Calculations on rhombohedral cobalt nickel silicide (Co3NiSi4) (R3) (+2.4% uniaxial deformation along [0001]) with AM05 yield a mean atomic volume of 10.8 Å³/atom.

Calculations on orthorhombic Ti2N2ClBr (Pmm2) (biaxially strained by +1.5% in the (001) plane, cell otherwise fixed) with MACE-MPA-0+D3(BJ) (machine-learned potential) yield a strain energy of 5.287 meV/atom and an avg. in-plane stress (+ = tension) of 3.182 GPa.

Calculations on triclinic lithium tin oxide (Li4SnO4) (P-1) with SCAN yield a theoretical E_gap of 3.09 eV.

With DFT (r2SCAN), we obtain for Sc2CO (R-3m) (+0.8% biaxial strain in the (0001) plane) a unit-cell edge length a of 3.269 Å, a lattice parameter c of 15.83 Å, a density of 4.011 g/cm3, an average distance from each atom to its closest neighbor of 2.286 Å, a smallest first-neighbour distance of oxygen of 2.336 Å and a maximum distance from O to its first-shell neighbors of 2.336 Å.